{"formula": "MoReS4", "case": "sheet", "xc": "PBE", "lattice parameter along the a axis [angstrom]": 3.136, "b-axis lattice constant [angstrom]": 5.558, "⟨dNN⟩ [angstrom]": 2.396, "geometric thickness (center to center of the outermost atoms) [angstrom]": 3.277, "d_min(Mo–first shell) [angstrom]": 2.408, "longest Mo–neighbour distance in the first coordination sphere [angstrom]": 2.466}
{"formula": "NbWReS6", "case": "sheet, +1% uniaxial strain in its plane, at right angles to a shortest lattice vector", "xc": "HSE06@PBE", "remark": "doubtful: the step to a band edge, which was taken from another method's bands, may not hold here", "computed bandgap [eV]": 1.8}
{"formula": "niobium monophosphide", "sg": "I41md", "case": "-0.8% uniaxial strain along [110]", "xc": "PET-OMAD-S (machine-learned potential)", "strain energy [meV atom⁻¹]": 1.094, "uniaxial normal stress (compression negative) [GPa]": -2.739}
{"formula": "YSc2Al2N5", "sg": "R3m", "xc": "PET-MAD-S 1.6+D3(BJ) (machine-learned potential)", "E_f [eV atom⁻¹]": -1.8}
{"formula": "zinc-blende ZnS", "sg": "F-43m", "experiment": "band gap 3.7 eV (zincblende, 300 K)", "xc": "GW (G0W0@PBE)", "computed bandgap [eV]": 3.3}
{"formula": "ScInAl2N4", "sg": "P3m1", "case": "-1.5% biaxial strain in the (11-20) plane", "xc": "GW (G0W0@PBE)", "computed lowest direct band-gap energy E_dir [eV]": 2.682}
{"formula": "Y2AlInN4", "sg": "Cm", "xc": "PET-OMAD-S+D3(BJ) (machine-learned potential)", "shear modulus (VRH average) [GPa]": 97.89, "modulus of elasticity (Hill average) [GPa]": 239.6, "νH": 0.224, "aggregate compressional wave velocity VP [km/s]": 6.555, "polycrystalline transverse sound velocity [km/s]": 3.911, "Debye temperature derived from elastic moduli [K]": 560.1}
{"formula": "SnSi2O6", "sg": "C2", "case": "+2% uniaxial strain along [001], other dimensions held", "xc": "rev-vdW-DF2", "mh* (harmonic average over directions) [mₑ]": 2.966, "strain energy [meV atom⁻¹]": 1.524, "uniaxial normal stress (compression negative) [GPa]": 1.833}
{"formula": "In2AlN3", "sg": "P-3m1", "case": "+1.2% uniaxial strain along [11-20]", "xc": "PBE", "effective mass of electrons [mₑ]": 0.13}
{"formula": "HfZrTiN3", "sg": "I4mm", "xc": "MACE-MPA-0 (machine-learned potential)", "shear modulus (VRH average) [GPa]": 130.1, "modulus of elasticity (Hill average) [GPa]": 336.0, "c11 [GPa]": 443.2, "c12 [GPa]": 207.3, "c13 [GPa]": 158.6, "c33 [GPa]": 483.1}
{"formula": "barium aluminum tantalate", "sg": "P4/mmm", "xc": "HSE06@PBE", "computed lowest direct band-gap energy E_dir [eV]": 3.200}
{"formula": "α-SnSe", "sg": "Pnma", "experiment": "hole mass 0.15 m_e (orthorhombic, density-of-states)", "xc": "LDA", "mh* (harmonic average over directions) [mₑ]": 0.194}